Calculated properties

When tetragonal LiNaSeO4 [No. 82] is calculated with SevenNet-l3i5 (machine-learned potential), the lowest optical phonon at the zone centre (negative if imaginary) is 118.4 cm⁻¹. When trigonal lithium lead fluoride (Li2PbF6) [No. 162] is calculated with r²SCAN, the lowest optical phonon at the zone centre (negative if imaginary) is 135.3 cm⁻¹, the mean electronic relative permittivity is 2.451, the long-wavelength refractive index (mean over directions) is 1.566 and the birefringence (extraordinary less ordinary index) is 0.005.